Computed values

hybrid DFT (HSE06) gives the N(Al)⁰ defect (next to 4 P) in Ga₂Al₂NP₃ (space group P3m1, trigonal) (32-atom supercell, elemental reference states) (remark: doubtful: it includes the strain energy of another functional's geometry) a formation energy of 4.8 eV.
DFT (r2SCAN) predicts that a neutral H interstitial in rock-salt YSe (space group Fm-3m) (32-atom cell, Se-rich) has a formation energy of -0.1 eV.